Computed values

Q: What does transition-state theory on HSE06-D3(BJ)//r²SCAN+rVV10 give for the reaction O-H* + HfCl4 → O-HfCl3* + HCl at a full inhibitor layer of (dimethylamino)trimethylsilane (bound by SiMe3(NMe2) + H* → SiC3H9* + C2H7N; 2.5 per nm²) on a-Si2N2O with NH2, OH and NH surface densities of 1.7, 3.4 and 3.4 nm⁻² (in-plane cell area 1.18 nm², pressure of the gas 10 Pa) (remark: not checked against measurements; from a constrained structure, not a true saddle; its edge-sharing tetrahedra may be unusually reactive; one patch of a glass that a learned potential made; the slab has a lower form; with estimated vibrations)?
A: The log10 of the net rate per site in s⁻¹ at 150 °C, ignoring competing reactions is -19.9, the log10 of the net rate per site in s⁻¹ at 250 °C, ignoring competing reactions is -16.4 and the log10 of the net rate per site in s⁻¹ at 350 °C, ignoring competing reactions is -14.0.

Task: estimate the r²SCAN+rVV10 result for Y-doped tetragonal (P42/nmc) Hf0.5Zr0.5O2 with Y on 12.5% of cation sites and compensating vacancies on 3.12% of O sites (epitaxial constraint: polar phase (111), biaxial strain +2%, orientation of lowest energy for this phase, 1 SQS, Hf14Zr14Y4O62) (remark: the tetragonal cell is distorted, and is tetragonal only on average).
Answer: mean Bader charge on Y atoms 2.26 e, mean Bader charge on Hf atoms 2.72 e, mean Bader charge on Zr atoms 2.69 e and mean Bader charge on O atoms -1.37 e

Q: What does r²SCAN ΔSCF on r²SCAN+rVV10 geometries give for a surface O atom (bonded to Si, and to Zr of the adsorbate; 0.1 Å below the adsorbate-free surface's top heavy atom) beside reacted Zr(NEtMe)4 (turned into C12H34N4Zr (with H2 from the slab, on O)) on α-cristobalite SiO2(101) surface with 4.9 single silanol groups per nm² (areal coverage of 0.61 per square nanometer) (remark: its lab check passed, but had no case like this; other products may be lower)?
A: The O 1s XPS peak position on a binding-energy scale zeroed at the adsorbate-free surface's vacuum level and calibrated with one measured line is 536.63 eV, the O 1s relative binding energy (substrate line set to zero) is -1.35 eV, the initial-state contribution to the O 1s core-level shift relative to the substrate peak is -0.50 eV and the O 1s final-state shift vs. the substrate line is -0.85 eV.

Task: estimate the RPBE//rev-vdW-DF2 result for Rh(CH3C(O)CHC(CH2)O)(acac)2 adsorbed on Rh(111) (acac: acetylacetonate) (remark: the same calculation in rev-vdW-DF2 missed its lab check).
Answer: reaction energy to form it from solid rhodium and gaseous CH4, H2O and H2 21.81 eV

Task: estimate the DD-PBE0 result for interstitial O in amorphous In-Ga oxide (In:Ga = 2:1) (at a site where it rests at charge 0 as a peroxide ion, with O bonded to In at 2.10 Å, In at 2.12 Å, and O bonded to In at 2.27 Å, In at 2.33 Å) (remark: a learned potential made the glass; not checked against measurements, and a related check on crystals missed; a single hole may be bound too weakly; one site in one model).
Answer: effective electron correlation energy (U) -0.95 eV

Q: What does LDA give for 12.5% Ge-substituted polar orthorhombic ZrO2 (Pca21) with layer-by-layer dopant filling of adjacent cation planes normal to a (zero stress, Zr28Ge4O64 supercell, single domain, axis 1 ∥ long axis, axis 3 ∥ P (fluorite reference)) (remark: not checked against measurements)?
A: The stiffness matrix element C11 is 359 GPa, the stiffness matrix element C22 is 364 GPa, the stiffness matrix element C33 is 365 GPa, the stiffness matrix element C23 is 131 GPa, the stiffness matrix element C13 is 120 GPa and the stiffness matrix element C12 is 150 GPa.

Q: What does HSE06 give for La on Hf's site in a stack of orthorhombic Hf0.5Zr0.5O2 between W(001) electrodes (2.4 Å from the electrode's outer plane at interface 1, at a site bonded to 6 O, 7.5×10¹³ per cm²) (remark: one site in one model; includes another atom's leaving its site)?
A: The number of electrons donated to the metal gate by the defect, Bader partitioning is -0.11 and the Bader charge on La is 1.97 e.

Task: estimate the CCSD(T)//ωB97X-D3(BJ) result for the gas-phase dissociative electron attachment e⁻ + MoCl(OEt) → Mo(OEt)⁻ + Cl (remark: not checked against measurements).
Answer: thermodynamic threshold (T = 0 K) 3.53 eV